formula; space group; case; method; remark; result; experiment
hexagonal TaN (tantalum nitride); P-62m; -; r2SCAN meta-GGA; -; "lattice constant a 5.209 Å; lattice constant c 2.912 Å"; a = 5.191, c = 2.906 Å (ε, hexagonal)
cubic ordered In0.75Al0.25As; P-43m; N interstitial defect, chemically ordered alloy; DD-RSH-CAM; "a lower state may be missing; this method missed its lab check on levels"; "zero phonon line (electron capture at charge +1) 0.80 eV; relaxation energy (electron capture at charge +1) 1.14 eV"; -
O-deficient site (V_O) with 2 H added, close to the a-SiO2/a-InGaZnO4 interface; -; 6.4 Å deep in a-InGaZnO4, measured from interface 1; HSE06 hybrid DFT; "one site in one model; the passivant doesn't stay bonded at the defect; its depth differs with its charge"; "net spin moment (charge state +3) 1 μB; largest Hirshfeld spin of one atom, on Ga (charge state +3) 0.35 μB"; -
entrance-channel complex of the gas-phase HfCl4 + SiH(OSiH3)3 → HfHCl3 + SiCl(OSiH3)3 reaction; -; "singlet; second reactant: a molecular model of a hydride; surface modeled: silica"; ωB97M-V//ωB97X-D3(BJ); not checked against measurements; enthalpy at 298 K relative to the separated reactants -54.1 kJ/mol; -
bare Al(111); -; Ti atom (bonded to 4 Cl, and to 4 Al of the surface) of intact adsorbed TiCl4, coverage 0.91 per nm²; PBEsol ΔSCF on r²SCAN+rVV10 geometries; "its lab check passed, but had no case like this; its calibration, in a metal, may not carry over; less sure for a transition metal in a compound"; core-level Ti 2p3/2 binding energy (from the Fermi level, calibrated to one measured line) 454.74 eV; -
wurtzite ZnO; P63mc; C on O's site next to a vacancy of O, in the lowest form on its migration path; DFT (PBEsol); "a rival form or path lies close; not checked against measurements"; "lowest principal value of the elastic dipole (positive if it expands the crystal) (charge 0) -3.3 eV; middle principal value of the elastic dipole (positive if it expands the crystal) (charge 0) 7.3 eV; highest principal value of the elastic dipole (positive if it expands the crystal) (charge 0) 8.9 eV"; -
conversion of surface-bound cyclo[CCH(O)CH2CH2CCHCH2CH] to cyclo[CCH(O)CH2CH2CCHCHCH] by O adatoms, with OH* as co-product, on Rh(211); -; -; r²SCAN+rVV10//rev-vdW-DF2; "the same calculation in rev-vdW-DF2 missed its lab check; the slab's lower magnetic state isn't used"; activation barrier from the separately adsorbed reactants 1.49 eV; -
nitrided SiO2 film on the Si(001) substrate; -; "Si atom (bonded to 1 N at 1.63 Å and 3 O at 1.64 to 1.67 Å; 1.6 Å from the defect's centre; 2.2 Å into the amorphous SiO2 from the interface) at an N dangling bond (backed by two Si) (charge -1; 1.8 Å into the amorphous SiO2 from the interface) in a stack"; HSE06 ΔSCF; "atoms' shifts narrowly missed their lab check; one small model of the interface; the frozen core made Si's shifts 12% too large in test molecules"; core-level Si 2p binding-energy shift (relative to the same atom without the defect) -1.72 eV; -
CH2C(CH)CH2O* → CH2C(C)CH2O* + H* on Ru(10-15); -; -; r²SCAN+rVV10//rev-vdW-DF2; not checked against measurements; reaction energy (each species adsorbed separately) -0.75 eV; -
orthorhombic NiSi (nickel monosilicide); Pnma; substitutional Fe on the Si site; r2SCAN meta-GGA; not checked against measurements; solution energy (against bulk Fe and bulk Si) 1.54 eV; -
otherwise passivated Si(001)-(2×1):Cl surface; -; reaction SiH2Br2(g) → SiH2Br* + Br* (dissociative adsorption) at the two atoms of one dimer (bare Si and bare Si), 2.36 nm² supercell; r²SCAN+rVV10; not checked against measurements; "adsorption energy before reaction (negative if bound) -0.78 eV; reaction energy (from the separated reactants to the product) -2.42 eV"; -
CHC* + O* → C2* + OH* step on the (110) surface of W; -; -; RPBE//rev-vdW-DF2; not checked against measurements; reaction energy (each species adsorbed separately) 1.17 eV; -
production of OH⁻ plus HOCO by dissociative attachment of a free electron to vapor-phase CO(OH)2; -; parent molecule: carbonic acid; r²SCAN-D4//ωB97X-D3(BJ); not checked against measurements; thermochemical threshold energy at 0 K 3.03 eV; -
reaction CoCp(CO)* → Co(Cp)* + CO* on Co/Si-terminated CoSi2(110); -; -; harmonic transition-state theory on rev-vdW-DF2; this method missed its lab check on barriers; "log10 of the forward rate constant in s⁻¹ (200 °C) 6.3; log10 of the forward rate constant in s⁻¹ (300 °C) 7.4; log10 of the forward rate constant in s⁻¹ (400 °C) 8.2; log10 of the backward rate constant in s⁻¹ (300 °C, per site at unit coverages) 3.1"; -
gaseous PH(OMe); -; name: hydrido(methoxo)phosphorus; binary-encounter-Bethe (BEB) theory on Hartree-Fock orbitals with an ωB97M-V threshold; not checked against measurements; "total electron-impact ionization cross section at 70 eV 7.99 Å²; total electron-impact ionization cross section at 100 eV 7.78 Å²; total electron-impact ionization cross section at 200 eV 6.17 Å²; total electron-impact ionization cross section at 500 eV 3.62 Å²; total electron-impact ionization cross section at 1000 eV 2.19 Å²"; -
trigonal Cu4NaS4; P-3m1; after r2SCAN structural relaxation; LAK; -; "product ρλ of resistivity and mean free path (constant mean free path, along a) 18.6 ×10⁻¹⁶ Ω m²; product ρλ of resistivity and mean free path (constant mean free path, along c) 3700 ×10⁻¹⁶ Ω m²; product ρλ of resistivity and mean free path (constant mean free path, from the conductivity's mean over directions) 27.9 ×10⁻¹⁶ Ω m²"; -